First-principles data

PBEsol on HSE06 geometries predicts that an Au atom occupying a Si lattice site (Au_Si) in β-N4Si3 (P63/m) (charge 0, spin 1/2, about C1 symmetry, nucleus: Si with 4 N at 1.69 to 1.74 Å, 1.69 Å from the atom with the most spin, the lower in isotropic coupling's size of 2 such) (remark: the ground state is unsure) has a net spin on the atom (in its Voronoi cell) of 0.012 electrons.
ωB97M(2)//PBE0-D3(BJ) predicts that the gas-phase reaction NbCl5(C2H4) → NbCl5 + C2H4 (remark: not checked against measurements) has a bond dissociation enthalpy at 298 K of 26.5 kJ/mol.
RPBE on rescaled r2SCAN geometries predicts that a freestanding (111) thin film (t = 0.62 nm) of Cu (Fm-3m) (thickness: 3 atomic layers, top-side adsorbate: ordered Cl at 9 atoms/nm², temperature: 300 K, transport direction: [1-21]) (remark: not checked against measurements; the adsorbed atoms are so close that they probably repel and overlap) has a ballistic conductance per width of 8.80 G₀/nm, a ballistic conductance per cross-sectional area of 1.07 ×10¹⁵ S/m², a ratio to the bulk's ballistic conductance per area of 0.999, a ratio to the bulk's conductivity (at the same constant relaxation time) of 0.829 and a ratio to the clean film's ballistic conductance (along the same crystal direction) of 0.959.
r2SCAN+rVV10 gives Hf0.5Zr0.5O2:Nd (18.8 cat%) in the monoclinic P21/c phase with compensating V_O on 4.69% of sites (zero pressure, one Hf13Zr13Nd6O61 SQS) (remark: not checked against measurements; the polar phase is strongly distorted; a more distorted form of the stress-free monoclinic phase is lower) an energy relative to the polar Pca21 phase of 45.9 meV per formula unit.
r2SCAN-D4/SMD//B3LYP-D4 gives rupture of the silicon–carbon bond of the low-k organosilicate model compound SiF3-CH3 by the OH⁻ anion in an aqueous medium (1 M etchant, 2 more waters treated explicitly, associative channel) (remark: this method missed its lab check) a Gibbs energy of the reactant complex relative to the separated reactants (25 °C) of 30.2 kJ/mol, a Gibbs energy of the first transition state relative to the separated reactants (Si-O forms and H transfer, 25 °C) of 33.2 kJ/mol, a Gibbs energy of the intermediate relative to the separated reactants (adduct, 25 °C) of -52.4 kJ/mol, a Gibbs energy of the second transition state relative to the separated reactants (Si-O forms, Si-C breaks and H transfer, 25 °C) of 75.5 kJ/mol and a Gibbs energy of the product complex relative to the separated reactants (25 °C) of -155.1 kJ/mol.
binary-encounter-Bethe (BEB) theory on Hartree-Fock orbitals with an ωB97M-V threshold predicts that gaseous CH2I (name: iodomethyl radical) (remark: not checked against measurements) has a total electron-impact ionization cross section at 70 eV of 7.89 Å², a total electron-impact ionization cross section at 100 eV of 7.32 Å², a total electron-impact ionization cross section at 200 eV of 5.43 Å², a total electron-impact ionization cross section at 500 eV of 3.02 Å² and a total electron-impact ionization cross section at 1000 eV of 1.79 Å².
rev-vdW-DF2 predicts that HCHO* on F-precovered Ir(111), 13.6 F nm⁻² (in-plane cell area 1.03 nm²) (remark: this method missed its lab check on clean surfaces) has an adsorption energy (negative if bound) of -1.73 eV.
transition-state theory on r2SCAN-D4//PBE0-D3(BJ) predicts that the gas-phase reaction SnMe(NMe2)3 + H2O → SnMe(NMe2)2(OH) + HNMe2 (remark: not checked against measurements; the barrier from the reactants' complex may be much higher) has a log10 of the rate per molecule in s⁻¹ under 100 Pa of the co-reactant (200 °C) of 3.4, a log10 of the rate per molecule in s⁻¹ under 100 Pa of the co-reactant (300 °C) of 3.2 and a log10 of the rate per molecule in s⁻¹ under 100 Pa of the co-reactant (400 °C) of 3.1.
DLPNO-CCSD(T)/CBS//B3LYP-D4 plus ωB97M-V/SMD solvation predicts that OH⁻-mediated Si–N bond scission in the SiCN model cluster Si(NH2)3-NHCH3 in water (1 M etchant, 3 more waters treated explicitly, associative channel) (remark: this method missed its lab check; in ωB97M-V/SMD it lies below a neighboring minimum, so is no barrier from that side) has a Gibbs energy of the second transition state relative to the separated reactants (H transfer, 25 °C) of 43.3 kJ/mol and a Gibbs energy of the third transition state relative to the separated reactants (Si-N breaks, 25 °C) of 22.9 kJ/mol.
HSE06 on r2SCAN+rVV10 geometries predicts that a free-standing rutile (P42/mnm) TiO2(101) slab with 6 cation layers (pristine surfaces, ε_biaxial = +2%) (remark: this method missed its lab check; the k-mesh can miss a band edge) has an ionisation energy (from the bulk band edge, mean of both faces) of 7.46 eV.
r²SCAN gives an O atom (bonded to 2 In and 1 Zn at 1.90 to 2.15 Å) in amorphous In-Ga-Zn oxide (In:Ga:Zn = 3:1:1) (defect-free, quenched sample 4) (remark: such values missed their lab check; a learned potential made the glass) a quadrupole coupling C_Q of ¹⁷O of 4.79 MHz and a field-gradient asymmetry η of 0.63.
transition-state theory on optB88-vdW//r2SCAN+rVV10 predicts that the reaction Ru(EtCp)2 → C14H17Ru* + H* (by C-H scission; Ru(EtCp)2 = bis(ethylcyclopentadienyl)ruthenium) at a full inhibitor layer of pivalic acid (bound by tBuCOOH → C5H9O2* + ½ H2; 3.8 per nm²) on bare (0001) face of ruthenium (A = 1.57 nm², P = 10 Pa) (remark: not checked against measurements; an unconfirmed saddle; the inhibitors move aside, over an unknown barrier; with estimated vibrations) has a Arrhenius activation energy of the reaction from the adsorbed state (250 °C) of 1.03 eV, a log10 of the rate constant of the reaction from the adsorbed state in s⁻¹ (250 °C) of 2.9, a log10 of the reverse rate constant in s⁻¹ (250 °C) of 9.5 and a log10 of the reaction probability per collision (250 °C) of -8.2.